First-principles data

monoclinic LiAgCu2O4 (C2/m), temperature: 300 by r2SCAN+U → κ_ph ∥ c (300 K, BTE, r2SCAN with Hubbard U) 3.37 W/(m·K)
trigonal Ba10AgAuV6O24 (P-3), temperature: 300 by r2SCAN+U → κ_ph ∥ c (300 K, BTE, r2SCAN with Hubbard U) 0.79 W/(m·K)
orthorhombic nickel dioxide (Pnma), temperature: 300 by r2SCAN+U → κ_ph ∥ c (300 K, BTE, r2SCAN with Hubbard U) 143.86 W/(m·K)
CuCo2AuO4 (P-6m2), temperature: 300 by r2SCAN+U → κ_ph ∥ c (300 K, BTE, r2SCAN with Hubbard U) 35.20 W/(m·K)
rhombohedral MgTi(BO3)2 (R-3), temperature: 300 by r2SCAN+U → κ_ph ∥ c (300 K, BTE, r2SCAN with Hubbard U) 10.20 W/(m·K)
K4Cu6O5 (P-62c), temperature: 300 by r2SCAN+U → κ_ph ∥ c (300 K, BTE, r2SCAN with Hubbard U) 0.81 W/(m·K)